Calculated properties

## K₃Mg₂ZnAs₃O₁₂ [C2]
PBEsol results
CBM effective mass: 0.51 m0

## Ca₄SnP [P4/mmm], (101) slab, 16.4-Å-thick slab
HISS+SOC results
remark: doubtful: it includes the strain energy of another functional's geometry
surface energy γ: 0.49 J m⁻²

## TiNi₂Al₅ [I4/mmm], (100) slab, 5.9-Å-thick slab
r2SCAN+rVV10 results
work function: 4.59 eV

## CaZn₂ [P6₃/mmc], neutral zinc-site vacancy (6-fold site), 36-atom host supercell, Zn-rich regime
HSE06 results
remark: doubtful: it includes the strain energy of another functional's geometry
defect formation enthalpy ΔHf: 1.50 eV

## TiZnGa [P6̄m2], neutral gallium on the titanium site, supercell size: 36 atoms, reference: pure elements
SOGGA results
remark: doubtful: it includes the strain energy of another functional's geometry
defect formation enthalpy ΔHf: 1.40 eV

## Mg4La2PtPd [Amm2]
r2SCAN results
volume: 23.6 Å^3/atom

## SrPdSi₃ [I4mm], (100) slab, 6.4-Å-thick slab
r2SCAN+SOC results
remark: doubtful
electronic DOS in a window of about ±0.2 eV centered on the Fermi energy: 0.398 states/eV per atom

## Fr2PdH6 [Fm-3m]
r2SCAN+rVV10+SOC results
remark: doubtful: it includes the strain energy of another functional's geometry
formation energy per atom: -0.26 eV per atom

## HfTi₇C₂N₂ [Pmm2]
PBEsol results
electronic DOS in a window of about ±0.4 eV centered on the Fermi energy: 0.581 states/eV per atom

## Mg₂Co₂Si [P4/mbm]
PBEsol results
electronic DOS in a window of about ±0.4 eV centered on the Fermi energy: 0.592 states/eV per atom

## ordered Sc₃In₀.₅Ga₀.₅ [P4/mmm], niobium-on-scandium substitution (next to 4 In and 8 Sc), substitution level 1/24
HISS results
electronic DOS in a window of about ±0.4 eV centered on the Fermi energy: 1.016 states/eV per atom

## CaAgCuSi2, (100) film, about 8 Å thick
optB88-vdW results
work function: 4.22 eV

## ordered ZnS₀.₁Te₀.₉ [P1], neutral tellurium-site vacancy (site 6 of 9), supercell size: 40 atoms, reference: pure elements
PBEsol results
defect formation enthalpy ΔHf: 2.97 eV

## TiMo₂NbC₄ [C2/m], (010) slab, 4.6-Å-thick slab
HSE06 results
electronic DOS in a window of about ±0.2 eV centered on the Fermi energy: 0.300 states/eV per atom

## Li₅AuO₄ [C2/m], sulfur-on-oxygen substitution, substitution level 1/16
r2SCAN results
substitution energy: 2.47 eV

## RhAsS [Pca2₁], (010) slab, 11.5-Å-thick slab
TASK results
electron affinity χ: 4.25 eV

## K₂AgCoH₆ [P3̄m1], (112̄0) slab, 8.4-Å-thick slab
r2SCAN+rVV10 results
theoretical direct gap Eg,dir: 1.487 eV

## Ta₂Ru [Cmcm]
r2SCAN results
cell length a: 3.171 Å
b-axis lattice constant: 13.62 Å
unit-cell parameter c: 4.559 Å

## gamma-Sr₂GeSe₄, bismuth-on-selenium substitution (3-fold site), substitution level 1/16
vdW-DF2 results
remark: doubtful: it includes the strain energy of another functional's geometry
substitution energy: 2.29 eV

## ordered Hf₀.₅Ti₁.₅Ga [Pmc2₁], (010) slab, 8.3-Å-thick slab
rev-vdW-DF2 results
work function: 4.35 eV

## Ta₃Ru₄Al [R3̄m], (112̄0) slab, 10.9-Å-thick slab
r2SCAN+rVV10 results
electronic DOS in a window of about ±0.2 eV centered on the Fermi energy: 0.471 states/eV per atom

## InRhF₆ [R3̄], manganese-on-rhodium substitution, substitution level 1/4
r2SCAN results
cell length a: 5.052 Å
unit-cell parameter c: 14.18 Å
mean dopant-site bond length (CN = 6): 1.934 Å
relative change in mean atomic volume: 0.281 %

## InAl6P7 [I-4m2], neutral P vacancy (site 3 of 4), 28-atom cell, from the pure elements
PBEsol results
defect formation enthalpy ΔHf: 3.92 eV

## Zn2Ga2Al3 [C2/m], (100) surface, 17.1 Å film
PBEsol results
surface energy γ: 0.88 J m⁻²